DFT results

Ti2TaMoNi2 in P4mm was studied in EAM (force field) (remark: doubtful: it relaxed to a cell whose proportions differ from the given one's by over 8%; without LO-TO splitting), where its highest zone-center phonon equals 265 cm-1. Within GGA-PBEsol, LuMnRh2 in Pmmm is found to have a formation energy of -0.46 eV/atom. Within HSE, La3Si2 in P4/mbm is found to have a theoretical band gap of 0.00 eV. Within WC, cubic PbVO3 in Pm-3m (remark: doubtful: the k-mesh, or the interpolation on it, may be too coarse) is found to have a spin polarisation near the Fermi level of 18.60 % and a largest spin moment on one atom of 0.329 μB. Within PBEsol+DMFT, Cr3Ge in Fm-3m ((111) biaxial strain, ε_∥ = +1%, ε_⊥ = 0) is found to have a largest lasting moment of a d shell in the paramagnet of 0.698 μB, a largest instantaneous moment of a d shell of 2.142 μB and a mass enhancement of the quasiparticles of 1.673. Ga2AlPS3 in Cm was studied in MACE-MPA-0 (machine-learned potential), where its shear modulus (Hill average) equals 26.11 GPa, its Young's modulus (Hill average) equals 66.87 GPa, its Poisson's ratio (Hill average) equals 0.280, its longitudinal speed of sound in a polycrystal equals 5.218 km/s, its transverse speed of sound in a polycrystal equals 2.883 km/s and its elastic Debye temperature equals 340.4 K. SrMnCl4 in P2/m was studied in r2SCAN+rVV10, where its volume equals 26.8 Å³/atom. Nb3MoN2 in P3m1 was studied in PBEsol+DMFT, where its theoretical band gap equals 0.00 eV.